Calculated properties

## BeSe2 [Pnnm]
r²SCAN results
formation energy from the elements: -0.3 eV per atom

## rhombohedral Sr8Ir4CoCu3 [R3m]
rVV10 results
net magnetization: 0.1 μB/atom

## orthorhombic InAl3P4 [Amm2], lattice parameters set to GaAl3P4 values
evGW@r2SCAN results
theoretical Eg (direct): 2.310 eV

## CsAuO [Cmcm]
MACE-MPA-0 (machine-learned potential) results
remark: doubtful: it relaxed to a cell whose proportions differ from the given one's by over 8%
formation energy from the elements: -0.9 eV per atom

## cubic TiOsFeAl [F-43m], (001) biaxial strain, ε = +2.4%
LDA results
net magnetization: 0.2 μB/atom

## Cd3Hg2STe4 [R3m]
GGA-PBEsol results
theoretical VBM–CBM gap: 0.0 eV

## Cs2ZnSi [Cmcm]
r²SCAN results
theoretical VBM–CBM gap: 0.7 eV

## tetragonal Pd9Ni2Au [P4/mmm], pressure: 12 GPa
GGA-PBEsol results
average volume per atom: 13 A^3/atom